Simulation summary

Q: What does DFT (LDA) give for Mn incorporated on the Ta sublattice (MnTa) in D022 TaAl3 (x_Mn = 20%)?
A: The mean density of states in a window of roughly ±0.4 eV centred on EF is 0.240 states/eV per atom, the spin polarization ratio near the Fermi energy is 4.66 %, the total spin moment ms of the cell is 1.957 μB and the maximum local spin moment is 1.969 μB.

Q: What does mBEEF give for Se incorporated on the O sublattice (SeO) (site 3 of 3) in CaNb3O6 (Immm, orthorhombic) (1/24 substitution)?
A: The mean density of states in a window of roughly ±0.4 eV centred on EF is 0.270 states/eV per atom.

Task: estimate the DFT-PBEsol result for a neutral Cu-on-Sb antisite defect (CuSb) in CuSbF6 (Fm-3m, cubic) (32-atom supercell).
Answer: mean density of states in a window of roughly ±0.4 eV centred on EF 0.332 states/eV per atom, spin polarization ratio near the Fermi energy -31.93 %, total spin moment ms of the cell 1.092 μB and maximum local spin moment 0.498 μB

Task: estimate the WC result for Ba2Ag3In6 (P-62m).
Answer: mean density of states in a window of roughly ±0.4 eV centred on EF 0.489 states/eV per atom

Task: estimate the DFT (LDA) result for Ge2BiGaTe5 (R3m, rhombohedral).
Answer: mean density of states in a window of roughly ±0.4 eV centred on EF 0.370 states/eV per atom, arithmetic mean of the Voigt and Reuss shear moduli 15.01 GPa, VRH Young's modulus 40.06 GPa, c11 70.36 GPa, c12 31.09 GPa and c13 28.75 GPa

Q: What does DFT-r2SCAN give for F incorporated on the O sublattice (FO) in La3BiO (R-3m, rhombohedral) (1/7 substitution)?
A: The mean density of states in a window of roughly ±0.4 eV centred on EF is 1.052 states/eV per atom.

Task: estimate the HISS result for a neutral interstitial N atom (N_i) in ordered Hf0.5Ti1.5C (P6_3/mmc, hexagonal) (48-atom supercell).
Answer: mean density of states in a window of roughly ±0.4 eV centred on EF 0.370 states/eV per atom

Task: estimate the DFT-PBEsol result for Co incorporated on the Ni sublattice (CoNi) (12-fold site) in Ni5InP (P4/mmm, tetragonal) (1/20 substitution).
Answer: mean density of states in a window of roughly ±0.4 eV centred on EF 0.596 states/eV per atom

Q: What does DFT-PBEsol give for BaYP2O8 (P-3m1, trigonal)?
A: The mean density of states in a window of roughly ±0.4 eV centred on EF is 0.746 states/eV per atom.

Task: estimate the vdW-DF-cx result for Cu substituting for Au in Sc3NiAu2 (P4/mmm) (1 in 8).
Answer: mean density of states in a window of roughly ±0.4 eV centred on EF 0.787 states/eV per atom

Q: What does optPBE-vdW give for Nb4NiPdS8 (P-1, triclinic)?
A: The mean density of states in a window of roughly ±0.4 eV centred on EF is 0.613 states/eV per atom.

Q: What does OFR2 give for Al incorporated on the Ge sublattice (AlGe) in CaPtGe (P2_1/c, monoclinic) (x_Al = 12.5%) (remark: doubtful: the average over energy may be far from the value at the Fermi level itself, and can even change the other way)?
A: The mean density of states in a window of roughly ±0.4 eV centred on EF is 0.289 states/eV per atom.

Q: What does DFT-HSE06 give for Pd incorporated on the Ru sublattice (PdRu) (site 3 of 3) in Ca2Ru3CoB4 (P-4m2, tetragonal) (1/12 substitution)?
A: The mean density of states in a window of roughly ±0.4 eV centred on EF is 0.274 states/eV per atom.

Q: What does rVV10 give for the neutral Pt self-interstitial (Pt_i) in HfNbPtS6 (P3m1, trigonal) (36-atom supercell)?
A: The mean density of states in a window of roughly ±0.4 eV centred on EF is 0.293 states/eV per atom.

Q: What does DFT-PBEsol give for Au6Si (P4/mmm)?
A: The mean density of states in a window of roughly ±0.4 eV centred on EF is 0.318 states/eV per atom.

Task: estimate the r2SCAN+D3(BJ)+SOC result for the neutral La vacancy (VLa) in LaRuGe3 (I4mm, tetragonal) (25-atom supercell).
Answer: mean density of states in a window of roughly ±0.4 eV centred on EF 0.465 states/eV per atom

Task: estimate the r2SCAN-L result for Mg2Nb16C9 (Cm, monoclinic) (distant pair).
Answer: mean density of states in a window of roughly ±0.4 eV centred on EF 0.549 states/eV per atom

Task: estimate the DFT (LDA) result for Sr incorporated on the Ba sublattice (SrBa) in BaCeI4 (C2/c, monoclinic) (1/4 substitution) (remark: doubtful).
Answer: mean density of states in a window of roughly ±0.4 eV centred on EF 1.565 states/eV per atom, spin polarization ratio near the Fermi energy 40.92 %, total spin moment ms of the cell 2.612 μB and maximum local spin moment 1.247 μB

Task: estimate the SCAN+rVV10 result for TiSbTe (Immm, orthorhombic).
Answer: mean density of states in a window of roughly ±0.4 eV centred on EF 0.278 states/eV per atom

Task: estimate the PBEsol+D3(BJ) result for a neutral Ca vacancy in Ca2BiO4 (Fd-3m) (56-atom cell).
Answer: mean density of states in a window of roughly ±0.4 eV centred on EF 0.304 states/eV per atom

Task: estimate the mBEEF result for As substituting for Sn in RhSn2 (I4/mcm) (25% As).
Answer: mean density of states in a window of roughly ±0.4 eV centred on EF 0.435 states/eV per atom

Task: estimate the DFT-r2SCAN result for Bi incorporated on the Ge sublattice (BiGe) (site 1 of 2) in Fe2P-type Pd2Ge (x_Bi = 16.7%).
Answer: mean density of states in a window of roughly ±0.4 eV centred on EF 0.200 states/eV per atom

Q: What does DFT-HSE06 give for a neutral Ag vacancy in Ti4AgIn3 (I4/mmm) (32-atom cell)?
A: The mean density of states in a window of roughly ±0.4 eV centred on EF is 0.706 states/eV per atom.

Task: estimate the DFT-HSE06 result for LuNiPb (P-62m, hexagonal).
Answer: mean density of states in a window of roughly ±0.4 eV centred on EF 0.309 states/eV per atom

Q: What does TASK give for Mn incorporated on the Pd sublattice (MnPd) (11-fold site) in Pd2Si (P31m, trigonal) (1/18 substitution)?
A: The mean density of states in a window of roughly ±0.4 eV centred on EF is 0.176 states/eV per atom, the spin polarization ratio near the Fermi energy is -18.51 %, the total spin moment ms of the cell is 4.361 μB and the maximum local spin moment is 4.230 μB.

Task: estimate the r2SCAN+D3(BJ) result for ZrSn3S7Te (P3m1, trigonal).
Answer: mean density of states in a window of roughly ±0.4 eV centred on EF 0.175 states/eV per atom

Task: estimate the DFT (LDA) result for the neutral Ru vacancy (VRu) (next to 2 Co and 10 Ru) in Ru5Co (R32, rhombohedral) (24-atom supercell).
Answer: mean density of states in a window of roughly ±0.4 eV centred on EF 1.064 states/eV per atom and maximum local spin moment 0.002 μB

Q: What does HSE06+D3(BJ) give for HfTi2Te6 (P-31m, trigonal)?
A: The mean density of states in a window of roughly ±0.4 eV centred on EF is 0.287 states/eV per atom.

Q: What does DFT-PBEsol give for Ga incorporated on the B sublattice (GaB) in Mg2BeRh5B2 (P4/mbm, tetragonal) (1/8 substitution)?
A: The mean density of states in a window of roughly ±0.4 eV centred on EF is 0.370 states/eV per atom.

Q: What does rMS-RPBEl give for Sc2WRh9 (P4/mmm, tetragonal)?
A: The mean density of states in a window of roughly ±0.4 eV centred on EF is 0.810 states/eV per atom.

Q: What does DFT-r2SCAN give for Al incorporated on the Cr sublattice (AlCr) in BaCrS3 (P6_3/mmc, hexagonal) (1/6 substitution)?
A: The mean density of states in a window of roughly ±0.4 eV centred on EF is 0.600 states/eV per atom, the spin polarization ratio near the Fermi energy is 57.40 %, the total spin moment ms of the cell is 9.315 μB and the maximum local spin moment is 2.436 μB.

Q: What does DFT-HSE06 give for Mn incorporated on the Si sublattice (MnSi) in Mn5Si3-type Zr5Si3 (1/12 substitution)?
A: The mean density of states in a window of roughly ±0.4 eV centred on EF is 0.398 states/eV per atom, the spin polarization ratio near the Fermi energy is -4.22 %, the total spin moment ms of the cell is 4.523 μB and the maximum local spin moment is 4.266 μB.